DFT results

PBEsol (partly with r²SCAN force constants) + T-matrix and Boltzmann transport predicts that interstitial Zn in wurtzite AlN (space group P63mc) (charge +2, no free-carrier scattering, 1e20 defects/cm³) (remark: the same calculation in r2SCAN missed its lab check on dopants that give free carriers; the defect's scattering is probably a little low) has a mean phonon scattering rate at 2 THz due solely to defect-induced IFC changes of 0.47 ns⁻¹, a mean phonon scattering rate at 3 THz due solely to defect-induced IFC changes of 4.5 ns⁻¹, a mean phonon scattering rate at 4 THz due solely to defect-induced IFC changes of 44 ns⁻¹, a mean phonon scattering rate at 6 THz due solely to defect-induced IFC changes of 86 ns⁻¹, a mean phonon scattering rate at 8 THz due solely to defect-induced IFC changes of 150 ns⁻¹ and a mean phonon scattering rate at 12 THz due solely to defect-induced IFC changes of 190 ns⁻¹.
PBE0-D3(BJ)//ωB97X-D3(BJ) predicts that the gas-phase dissociative electron attachment e⁻ + InMe(OAc) → In(OAc)⁻ + CH3 (remark: not checked against measurements) has a thermochemical threshold E$_{th}$(0 K) of 0.46 eV.
a collision-limit estimate on ωB97M-V//PBE0-D3(BJ) gives the gas-phase reaction GeH3 → GeH2 + H (remark: not checked against measurements) a log10 of an upper bound on the high-pressure rate constant in s⁻¹ at 200 °C of -10.1, a log10 of an upper bound on the high-pressure rate constant in s⁻¹ at 300 °C of -5.5 and a log10 of an upper bound on the high-pressure rate constant in s⁻¹ at 400 °C of -2.3.
LC-ωPBE-D3(BJ)/SMD//B3LYP-D4 with no outer waters predicts that the formation of [Mn(HO$_{2}$)$_{2}$(H$_{2}$O$_{2}$)(OH)(H$_{2}$O)$_{2}$] from [Mn(HO$_{2}$)$_{2}$(H$_{2}$O)$_{4}$]⁺ and HO$_{2}$⁻ in aqueous solution with loss of H$_{2}$O (ligand, in any protonation state: peroxide) (remark: the same calculation in ωB97M-V/SMD missed its lab check; the method's mean absolute error on like measurements is 8.8 log units) has a log10 of the stability constant at 25 °C of 13.8.
DD-RSH-CAM predicts that Ru$_\text{i}$ in 2H-molybdenum disulfide (remark: a lower state may be missing; a charge may not be stable; this method missed its lab check on levels) has a PL band width W(300 K) for electron capture by the +1 state of 0.22 eV.
DFT (LDA) gives wurtzite-type AlN with B substituting 8.33% of the cations in c-axis-oriented columns (stress-free, Al44B4N48 cell, single domain) (remark: not checked against measurements) a stiffness matrix element C11 of 415 GPa, a stiffness matrix element C12 of 149 GPa, a stiffness matrix element C13 of 119 GPa, a stiffness matrix element C33 of 380 GPa and a stiffness matrix element C44 of 123 GPa.
r²SCAN with HSE06 band edges gives Ru$_\text{Pb}$ in tetragonal perovskite lead titanate (remark: a further charge may be stable) an upper limit of the stable charge-state range of 4 e and a lowest thermodynamically stable charge state of -2 e.
HSE06 on HSE06+D3(BJ) geometries gives an O atom (bonded to 1 H at 0.97 Å and 1 Hf at 1.93 Å with an angle of 124°; 1.4 Å into the amorphous HfO2 from the interface) in a stack of a-HfO$_{2}$/1L-MoS$_{2}$ heterostructure (remark: one small model of the interface) a ground-state IAO charge of O of -0.77 e.
rev-vdW-DF2 on r²SCAN+rVV10 geometries predicts that one Pt atom on free-standing monolayer 1H-MoTe2 with O in place of one Te of the upper face (remark: not checked against measurements) has a through-plane migration barrier across the sheet from the deepest site of 0.98 eV.
PBE0-D3(BJ)//ωB97X-D3(BJ) predicts that the polar dissociation of an isolated BBr$_{3}$(CO) molecule to BBr$_{3}$⁻ and CO⁺ by electron impact (remark: not checked against measurements) has a thermochemical threshold E$_{th}$(0 K) of 13.27 eV.
ωB97M-V//ωB97X-D3(BJ) predicts that the gas-phase dissociation InMe2(NiPr2) → InMe2 + NiPr2 (remark: not checked against measurements) has an energy required to break the bond at T = 0 K of 2.69 eV.
LAK on r²SCAN geometries predicts that a Ga atom (bonded to 4 O; 3.27 Å from the defect) at interstitial H (charge -1; as H on metal; nearest metals Ga at 1.6 Å, Zn at 1.8 Å, Ga at 2.9 Å, Ga at 3.2 Å and Zn at 3.2 Å) in amorphous oxide of Ga and Zn in the atomic ratio 2:1 (remark: such values missed their lab check; a learned potential made the glass; usually not the lowest form at this charge; includes a lasting rearrangement of the glass) has a gallium-71 quadrupolar coupling C_Q of 18.2 MHz.
scalar-relativistic MP2 predicts that an isolated neutral Cu–Rh atom pair (lowest electronic state found, head-on collision, by centre-of-mass energy) (remark: not checked against measurements) has a distance of closest approach r$_{0}$ at E = 1 eV of 1.794 Å, a distance of closest approach r$_{0}$ at E = 3 eV of 1.675 Å, a distance of closest approach r$_{0}$ at E = 10 eV of 1.489 Å, a distance of closest approach r$_{0}$ at E = 30 eV of 1.288 Å, a distance of closest approach r$_{0}$ at E = 100 eV of 1.046 Å and a distance of closest approach r$_{0}$ at E = 300 eV of 0.822 Å.
transition-state theory on rev-vdW-DF2//r²SCAN+rVV10 predicts that the reaction HfCl4 → HfCl3* + Cl* on pristine W(110) (1.13 nm² cell, gas at 10 Pa) (remark: this method missed its lab check on sticking probabilities; other bonds change too) has a log10 k$_{r}$ (reverse reaction, k$_{r}$ in s⁻¹) at 250 °C of 12.2.
r²SCAN+rVV10 gives a free-standing (-201) film of 6 cation layers cut from β (C2/m) Ga2O3 (indexed on a 12.2 × 3.0 × 5.8 Å cell, bare) (remark: not checked against measurements) an average nearest-neighbour bond length in cation plane 1 counted inwards from the surface (mean of upper and lower faces) of 1.915 Å, an average nearest-neighbour bond length in cation plane 2 counted inwards from the surface (mean of upper and lower faces) of 1.927 Å and an average nearest-neighbour bond length in cation plane 3 counted inwards from the surface (mean of upper and lower faces) of 1.930 Å.
PBEsol ΔSCF on r²SCAN+rVV10 geometries predicts that a C atom (in C6H16NSi; bonded to 2 H, N and C; one of 2 alike) of the adsorbed product of the step O-H* + SiMe3(NEt2) → O-SiMe2(NEt2)* + CH4 on amorphous SiO$_{2}$ with a surface OH density of 4.1 nm⁻² (coverage 0.69 per nm²) (remark: not checked against measurements; one small patch, and a learned potential made the glass; the surface is metastable, as it has a lower form; the product may have lower forms) has a core-level C 1s binding-energy shift (relative to C bonded to 2 H, N and C in gaseous SiMe3(NEt2)) of -0.14 eV.